{"compound": "AgMg2AlS4", "space_group": "I-42m", "method": "DFT (r2SCAN)", "DOS effective mass of electrons mde [m0]": 0.27, "m*_DOS,h [m0]": 5.61, "minimum CB to CB+1 separation ΔE_min around the CBM [eV]": 0.43, "minimum directional electron effective mass [m0]": 0.27, "effective electron mass mn* in the direction of largest mass [m0]": 0.28, "energy of the lowest opposite-spin conduction state above the conduction band minimum [eV]": 0.00}
{"compound": "Ca2Cd2P3(10-1)", "space_group": "C2/m", "method": "DFT (r2SCAN)", "E_surf [J m⁻²]": 0.6}
{"compound": "Tm2SnTe", "space_group": "I4_1/amd", "method": "r2SCAN+rVV10", "atomic volume [A^3/atom]": 28}
{"compound": "NbV7C8", "space_group": "Fm-3m", "system": "no spin", "method": "DFT (r2SCAN)", "calculated density [g/cc]": 6.14, "E_coh per atom [eV per atom]": 6.77, "electronic density of states at the Fermi level N(EF) [per eV per atom]": 0.445}